Calculations on hafnium-site vanadium (site 1 of 3) in monoclinic Hf3SnO8 (P2) (1 in every 6 substituted) with HSE06 (remark: doubtful: it includes the strain energy of another functional's geometry) yield a ΔE_sub of 3.80 eV.
With r²SCAN+rVV10, we obtain for a triclinic K2MnHgCl6(110) slab (P-1) (d_slab = 7.2 Å) (remark: not the ground state) an electron affinity χ of 3.71 eV.
With OFR2, we obtain for the Zr_Ti defect in orthorhombic WTiC2 (Pmm2) (1 in every 8 substituted) (remark: doubtful: it includes the strain energy of another functional's geometry) a ΔE_sub of 0.28 eV.
With LDA, we obtain for a tetragonal LuCuCoP2(100) slab (I-4m2) (d_slab = 7.5 Å) a density of states N(E) averaged over approximately EF ± 0.2 eV of 0.537 states/eV per atom.
With PBEsol, we obtain for orthorhombic InGaAl3P5 (Imm2) a frequency of the lowest Γ-point optical mode (negative values denote imaginary frequencies) of 63.67 cm-1.
With GW (G₀W₀@r²SCAN), we obtain for B-vanadium pentoxide a calculated largest spacing between adjacent energy levels near the Fermi level of 2.772 eV and a calculated HOMO-LUMO energy gap ΔEHL of 2.772 eV. When V2O5 (Pmmn) is measured, the band gap is 2.1 eV.
With MACE-MPA-0 (machine-learned potential), we obtain for the Vac_Al^0 defect in trigonal Sr3NiAl3Ge2 (P31m) (27-site supercell, all Δμ = 0 relative to the elemental phases) a defect formation energy of 0.93 eV.
Calculations on the (100) surface of BaIn2Te4 (I422) (8.5 Å film) with HSE06 yield an electron affinity χ of 3.74 eV.